First-principles data

LaY3Lu2N6 [C2] by PET-MAD-S 1.6 (machine-learned potential) -> B0 146 GPa
ZrTi2MoZn2 [Cmmm] by DFT (r2SCAN) -> B0 127 GPa
triclinic Ca2TiPb3O10 [P-1] by MACE-MPA-0+D3(BJ) (machine-learned potential) -> B0 105 GPa
cubic double perovskite Sr2CrNbO6 by hybrid DFT (HSE06) (remark: not the ground state) -> B0 182 GPa
monoclinic ScIn3Ga4O12 [C2/m] by DFT (PBEsol) -> B0 188 GPa
monoclinic AgCdGaTe3 [Cm] by MACE-MPA-0+D3(BJ) (machine-learned potential) -> B0 42 GPa
orthorhombic La3AlGa3 [Imm2] by DFT (r2SCAN) -> B0 55 GPa
rhombohedral Cu4Al3 [R3] by DFT (r2SCAN) -> B0 134 GPa
Ta2PtGe2 [C2/m] by DFT (PBEsol) -> B0 188 GPa
monoclinic Ir3Rh3Co10 [C2] by PET-OMat-S (machine-learned potential) -> B0 105 GPa
Fe5Ge [P-3m1] by SevenNet-0 (machine-learned potential) -> B0 130 GPa
M'-LuTaO4 [P2/c] by DFT (r2SCAN) -> B0 149 GPa